PBEsol on r2SCAN+rVV10 geometries gives a freestanding (110)-oriented tetragonal Hf<sub>0.5</sub>Zr<sub>0.5</sub>O<sub>2</sub> (P42/nmc) thin film with a thickness of 6 cation layers (cations ordered in alternating Hf and Zr planes, 1 NH<sub>3</sub> added to each face of the 26 Å² surface cell, Miller indices for a 3.6 × 3.6 × 5.2 Å cell) (remark: not checked against measurements; the bare film is only metastable; it may have no barrier to the lower form; only metastable) an energy change from the bare film (per NH3 taken up, negative if favorable) of -1.228 eV.